formula  system  theory  remark  result
a free-standing (011) film of 8 cation layers cut from polar orthorhombic (Pca21) HfO2  polar axis c, with 3 NH3 taken up on each face per 37 Å² cell  one-shot HSE06 on r2SCAN+rVV10 orbitals and geometries  not checked against measurements; some molecules are loosely bound and turn easily; sensitive to the arrangement of H; the k-mesh can miss a band edge  ionization potential of the positively poled surface 4.04 eV; ionization potential of the negatively polarized surface 5.22 eV; electron affinity of the positive polar surface 0.78 eV; electron affinity (EA) on the face with negative polarisation charge 1.96 eV; calculated energy gap (counting any surface states) 3.25 eV
vacuum-separated Hf0.5Zr0.5O2 (011) slab containing 7 cation planes and constructed from the antipolar orthorhombic structure (space group Pbca)  hkl relative to a 10.0 Å × 5.2 Å × 5.1 Å cell, alternating Hf and Zr cation planes, unpassivated  r2SCAN+rVV10  the same calculation in HSE06 missed its lab check; the k-mesh can miss a band edge  ionisation potential from the bulk valence band maximum at the higher-vacuum-level face 6.96 eV; ionization energy from the bulk VBM at the surface with the lower vacuum level 6.92 eV
a free-standing (110) film of 5 cation layers cut from monoclinic (P21/c) ZrO2  bare  one-shot HSE06 on r2SCAN+rVV10 orbitals and geometries  not checked against measurements; the k-mesh can miss a band edge  E_vac − E_VBM at the surface with the higher E_vac 6.41 eV; ionization energy of the surface with the lower vacuum level 6.38 eV; higher-vacuum-level-side electron affinity 1.48 eV; EA (lower-vacuum-level face) 1.45 eV; calculated energy gap (counting any surface states) 4.93 eV